{"formula": "N dangling bond (backed by three Al) with O in place of the N near the interface of Al2O3 on Al0.25Ga0.75N(0001)", "case": "1.3 Å into the Al₀.₂₅Ga₀.₇₅N from its (0001̄) nitrogen-face interface with Al₂O₃ (interface 2)", "xc": "HSE", "remark": "one site in one model; this method missed its lab check", "defect transition level (+1/0) above EV of Al₀.₂₅Ga₀.₇₅N [eV]": 0.68}
{"formula": "N vacancy in the near-interface region of Si₃N₄ on polar-face Al₀.₂₅Ga₀.₇₅N", "case": "3.3 Å into the Al₀.₂₅Ga₀.₇₅N from interface 2 (N-face (0001̄) Al₀.₂₅Ga₀.₇₅N against Si₃N₄), site bonded to 1 Al + 3 Ga", "xc": "HSE", "remark": "one site in one model; a metastable level; this method missed its lab check", "defect transition level (+2/+1) above EV of Al₀.₂₅Ga₀.₇₅N [eV]": 0.83, "(+2/+1) charge transition level below the CBM of Al₀.₂₅Ga₀.₇₅N [eV]": 2.89, "+2/+1 CTL referenced to the VBM of amorphous Si₃N₄ [eV]": 0.39, "thermodynamic transition level (+2/+1), energy below the conduction band minimum of amorphous Si₃N₄ [eV]": 4.06, "defect transition level (+1/0) above EV of Al₀.₂₅Ga₀.₇₅N [eV]": 3.25, "(+1/0) charge transition level below the CBM of Al₀.₂₅Ga₀.₇₅N [eV]": 0.47}
{"formula": "a Ga dangling bond (backed by three N) with Si in place of the Ga near the interface of SiO2 on the polar faces of Al0.25Ga0.75N", "case": "0.6 Å into the Al0.25Ga0.75N from interface 1, the metal face, (0001), of Al0.25Ga0.75N against SiO2", "xc": "HISS", "remark": "one site in one model; its depth differs with its charge; the same calculation in HSE06 missed its lab check", "defect transition level (+2/+1) above EV of Al₀.₂₅Ga₀.₇₅N [eV]": 2.71}
{"formula": "an N vacancy near the interface of pseudomorphic Al0.25Ga0.75N on GaN(0001)", "case": "1.6 Å into the GaN from interface 1, the Ga face, (0001), of GaN against Al0.25Ga0.75N, at a site bonded to 4 Ga", "xc": "HSE", "remark": "one site in one model; this method missed its lab check", "defect transition level (+1/0) above EV of Al₀.₂₅Ga₀.₇₅N [eV]": 3.31, "(+1/0) charge transition level below the CBM of Al₀.₂₅Ga₀.₇₅N [eV]": 0.41, "defect transition level (0/-1) above EV of GaN [eV]": 3.15, "(0/-1) charge transition level below the CBM of GaN [eV]": 0.06, "defect transition level (0/-1) above EV of Al₀.₂₅Ga₀.₇₅N [eV]": 3.38, "(0/-1) charge transition level below the CBM of Al₀.₂₅Ga₀.₇₅N [eV]": 0.34}